Computed values

A recoiling N atom in Si3N4 (β-Si3N4 structure, off the threefold axes, bonded to 3 Si, 182-atom cell at 0 K, kicked along [0.1 -0.05 -0.05 1], 38° from pointing at a bonded neighbour, on a line that passes 1.1 Å from the Si atom 1.4 Å ahead) was studied in r2SCAN molecular dynamics (remark: not checked against measurements), where its energy stored in the relaxed damage (after a recoil of 20.6 eV) equals 10.96 eV.
Within ωB97M-V//r2SCAN+rVV10, the reaction [CH3O3S]* + Ru(EtCp)2 → EtCp* + [CH3O3S]Ru(EtCp) (Ru(EtCp)2 = bis(ethylcyclopentadienyl)ruthenium) at a full inhibitor layer of methanesulfonic acid (bound by MeSO3H + OH* → CH3SO3* + H2O; 3.4 per nm²), less one molecule per cell, on amorphous SiO2 with 4.1 OH per nm² (1.45 nm² cell) (remark: not checked against measurements; one patch of a glass that a learned potential made; the slab has a lower form) is found to have a reaction energy (from the separated reactants to the adsorbed products) of 2.09 eV and a reaction energy (from the separated reactants to the separated products) of 2.80 eV.
Within PBEsol, Ni replacing Al in L12 Al3Sc in Pm-3m, No. 221 (remark: not checked against measurements) is found to have a change in formation energy at a hydrostatic volume change of -1.5% of -53 meV, a change in formation energy at a hydrostatic volume change of +1.5% of 51 meV, a change in formation energy at -2% biaxial strain in the (001) plane in the most favourable orientation of -144 meV, a change in formation energy at +2% biaxial strain in the (001) plane in the most favourable orientation of 55 meV, a change in formation energy at -1% strain under uniaxial stress along [100] in the most favourable orientation of -43 meV and a change in formation energy at +1% strain under uniaxial stress along [100] in the most favourable orientation of 12 meV.
3C-SiC (space group F-43m) doped with 3.0×10²¹ cm⁻³ P occupying 6.25% of the C sites (periodic neutral impurities, r2SCAN lattice of the undoped host, spin-orbit coupling neglected) was studied in TASK on r2SCAN geometries (remark: the same calculation in HSE06 missed its lab check), where its calculated change in the band gap on doping (between the host-like band edges) equals -0.285 eV.
Within transition-state theory on ωB97M-V//r2SCAN+rVV10, the etch step (*Ge)2(*SiH)GeH + H2O(g) + H2O(g) → (*Ge)2(*SiH)Ge(OH) + H2(g) + H2O(g) (H2O replacing H, with a second H2O as the proton's relay) on 2×1-reconstructed Si0.5Ge0.5(100) surface, one H per dimer atom (cell area 1.22 nm²) (remark: r2SCAN+rVV10 missed its lab check on barriers; one random arrangement of the alloy) is found to have a log10 of the rate constant of crossing the barrier in s⁻¹ (from the adsorbed state, 25 °C) of -23.5, a log10 of the rate constant of crossing the barrier in s⁻¹ (from the adsorbed state, 250 °C) of -9.0 and a log10 of the rate constant of crossing the barrier in s⁻¹ (from the adsorbed state, 600 °C) of -1.4.
the gas-phase dissociative ionization e⁻ + Hhfac → CF3C(O)CHC(CF2)OH⁺ + F + 2 e⁻ (parent molecule: hexafluoroacetylacetone (enol)) was studied in PBE0-D3(BJ)//ωB97X-D3(BJ), where its thermochemical threshold energy at 0 K equals 13.23 eV.
a slab model of the monoclinic Hf0.5Zr0.5O2 (001) surface (P21/c, free-standing, 6 cation layers) (layered Hf/Zr ordering, 2 adsorbed H2O per face, 27 Å² surface cell) was studied in LDA on r2SCAN+rVV10 geometries (remark: the same calculation in r2SCAN+rVV10 missed its lab check), where its surface energy (mean of both faces, relative to the crystal and free H2O at 0 K) equals -0.40 J/m2 and its energy change from the bare film (per H2O taken up, negative if favorable) equals -1.912 eV.
The reaction Ge2H6(g) → GeH3* + GeH3* (dissociative adsorption) at two neighbouring rebonded atoms at a step's foot (bare Si and bare Si) on Si(001)-(2×1):H surface with SB steps of the rebonded type, bare only at the reaction site (surface supercell of 4.73 nm²) was studied in transition-state theory on HSE06-D3(BJ)//r2SCAN+rVV10 (remark: r2SCAN+rVV10 missed its lab check on barriers), where its log10 of the rate of crossing the barrier in s⁻¹ (from the gas at 1 Torr, per free site, 400 °C) equals 3.1, its log10 of the rate of crossing the barrier in s⁻¹ (from the gas at 1 Torr, per free site, 600 °C) equals 2.8, its log10 of the rate of crossing the barrier in s⁻¹ (from the gas at 1 Torr, per free site, 800 °C) equals 2.6, its log10 of the rate of crossing the barrier in s⁻¹ (from the gas at 1 Torr, per free site, 1000 °C) equals 2.6, its log10 of the rate constant of crossing the barrier in s⁻¹ (from the adsorbed state, 400 °C) equals 9.6 and its log10 of the rate constant of crossing the barrier in s⁻¹ (from the adsorbed state, 600 °C) equals 10.2.
Within RPBE//r2SCAN+rVV10, the reaction 1/2 O2(g) → O(surface) on O adsorbed on clean Cu(110), coverage 16.7 nm⁻² (cell area 0.72 nm²) (remark: r2SCAN+rVV10 missed its lab check; a rebuilt layer, which a real surface needn't reach; r2SCAN+rVV10's magnetism here may be an artefact) is found to have a mean reaction energy (from zero up to this coverage) of -1.00 eV and a mean reaction energy (from 11.2 per nm² up to this coverage) of -0.61 eV.
the aqueous cleavage of the Si-N bond of Si(NH2)3-N(SiH3)2 (a cluster model of silicon nitride) by OH⁻ (3 further explicit waters, etchant at 1 mol/L, associative path) was studied in ωB97M-V/SMD//B3LYP-D4 (remark: this method missed its lab check), where its Gibbs energy of the reactant complex relative to the separated reactants (25 °C) equals 33.7 kJ/mol, its Gibbs energy of the first transition state relative to the separated reactants (Si-O forms, 25 °C) equals 60.8 kJ/mol, its Gibbs energy of the intermediate relative to the separated reactants (adduct, 25 °C) equals 38.6 kJ/mol, its Gibbs energy of the second transition state relative to the separated reactants (Si-N breaks, 25 °C) equals 57.9 kJ/mol and its Gibbs energy of the product complex relative to the separated reactants (25 °C) equals -19.9 kJ/mol.
Within HSE06-D3//r2SCAN+rVV10, SiH3(NMe2) adsorbed on fluorinated β-Ga2O3(010), with 2.9 terminal F and 8.7 bridging F per nm² (coverage 0.73 per nm², intact) (remark: not checked against measurements; the surface is metastable, as it has a lower form) is found to have an adsorption energy (negative if bound) of -1.67 eV.
the gas-phase dissociative electron attachment e⁻ + SnClBr → SnCl⁻ + Br was studied in CCSD(T)//ωB97X-D3(BJ) (remark: not checked against measurements), where its thermochemical threshold energy at 0 K equals 1.97 eV.
Within transition-state theory on optB88-vdW//r2SCAN+rVV10 (no better than guessing on published processes), the initial uptake of MoO2Cl2 after the inhibitor acetylacetone (enol) (100 Pa; a full layer wherever it stays) on clean (0001) surface of ruthenium in comparison with amorphous HfO2 bearing 6.7 OH per square nanometer (precursor gas at 10 Pa) (remark: r2SCAN+rVV10 missed its lab check on sticking probabilities; first steps on ideal surfaces, not a film's selectivity; one patch of a glass that a learned potential made; this approach missed its lab check on selectivity; uptake on HfO2 is rough; uptake on Ru(0001) may be too high) is found to have a log10 of the uptake rate on Ru(0001) over that on HfO2 (250 °C) of 7.4.
MoO2Br2 adsorbed on amorphous Al2O3 with 7.2 OH/nm² (supercell area of 1.11 nm²) was studied in r2SCAN+rVV10 (remark: includes a surface proton's move; one patch of a glass that a learned potential made; the slab has a lower form), where its shortest distance from the molecule's Mo to the surface's O equals 2.11 Å, its elongation of the molecule's most stretched Mo-Br bond on adsorption equals 6 % and its net Bader charge of the adsorbed molecule equals -0.18 e.
Within HSE06, Co on Mg's site in MgO in Fm-3m (remark: this method missed its lab check on levels) is found to have an emission width at 300 K (hole capture at charge -1) of 0.76 eV.
an O vacancy with added H and F near the a-HfO2/a-InGaZn4O7 interface (within non-crystalline HfO2, 0.2 Å from interface no. 1) was studied in HISS (remark: one site in one model; shallow levels aren't counted; includes a wider rearrangement of the stack), where its stable charge across the gap of amorphous InGaZn4O7 equals 2 e.
Within DD-PBE0, N_O in amorphous In-Ga-Zn-O (In:Ga:Zn = 10:1:1) (O site with d(O–Ga) = 1.83 Å, d(O–Zn) = 1.94 Å, d(O–In) = 2.13 Å in the defect-free cell) (remark: a learned potential made the glass; not checked against measurements, and a related check on crystals missed; a single hole may be bound too weakly; one site in one model; may include the glass's own relaxation) is found to have a transition level below conduction band (+1/0) of 0.77 eV, a transition level below conduction band (0/-1) of 0.17 eV, a transition level above valence band (+1/0) of 2.05 eV and a transition level above valence band (0/-1) of 2.64 eV.
single Cs atom on a pristine graphene monolayer without a substrate was studied in rev-vdW-DF2 on r2SCAN+rVV10 geometries (remark: not checked against measurements), where its barrier to pass through the sheet from where it lands equals 18.45 eV.
Within HSE06, a complex of a vacant In site and Li replacing Zn in InGaZnO4 in P2/m, No. 10 (cations ordered, In site, first shell of 6 O with mean distance 2.19 Å, m_tot = 3 μB at q = +1 and 2 μB at q = 0) (remark: the same atoms are lower as another defect; from an extrapolated curve; such barriers missed their lab check, and real ones can be far lower) is found to have a classical capture barrier from the configuration-coordinate curves (electron capture at charge +1) of 0.33 eV, a Marcus capture barrier (electron capture at charge +1) of 0.61 eV, a classical capture barrier from the configuration-coordinate curves (hole capture at charge 0) of 0.08 eV and a Marcus capture barrier (hole capture at charge 0) of 0.10 eV.
a cell of 16 MgO formula units in the NaCl structure with 2 Sr substituting for Mg (one quasi-random cell, stress-free, space group Fmmm) was studied in r2SCAN+rVV10 (remark: not checked against measurements), where its mean bond length of Sr equals 2.347 Å, its shortest bond of Sr equals 2.322 Å, its effective coordination number of Sr equals 6, its largest displacement of Sr from its ideal site equals 0.01 Å, its mean bond length of Mg equals 2.134 Å and its shortest bond of Mg equals 1.985 Å.
C_S–V_S complex with both defects in the same S plane of free-standing monolayer 2H-MoS2 was studied in r2SCAN+rVV10 + spin-orbit coupling (remark: such values missed their lab check), where its transition level above valence band (-1/-2) equals 2.15 eV, its transition level below conduction band (-1/-2) equals -0.42 eV and its transition level relative to the vacuum level (-1/-2) equals -3.98 eV.
Within B2GP-PLYP-D3(BJ)//ωB97X-D3(BJ), gaseous AlBr2I (name: dibromoiodoaluminium) (remark: not checked against measurements) is found to have a vertical electron affinity of 0.29 eV, an adiabatic electron affinity of 1.57 eV and an anion vertical detachment energy of 2.64 eV.
the gas-phase reaction Ti(MeCp)(NMe2)3 → Ti(MeCp)(NMe2)2 + NMe2 was studied in a collision-limit estimate on CCSD(T)//PBE0-D3(BJ) (remark: not checked against measurements), where its log10 of an upper bound on the high-pressure rate constant in s⁻¹ (200 °C) equals -12.6, its log10 of an upper bound on the high-pressure rate constant in s⁻¹ (300 °C) equals -6.9 and its log10 of an upper bound on the high-pressure rate constant in s⁻¹ (400 °C) equals -2.9.
interstitial Mo in amorphous Si2N2O (lowest-energy site per supercell, averaged over supercells) was studied in PBEsol on r2SCAN geometries (remark: not checked against measurements; a learned potential made the glass; the guest binds to a flaw of the glass in some cells; this method may prefer other sites; inside a band), where its transition level above valence band (+3/+2) equals -0.33 eV.